Computed values

RPBE gives N at the Σ9 (114)[1-10] symmetric tilt grain boundary in bcc Mo (1.19 at/nm² of solute) (remark: the same calculation in r2SCAN missed its lab check) a solute segregation energy from its most stable site in bulk Mo to the most favourable segregation site (negative for exothermic segregation) of -2.02 eV.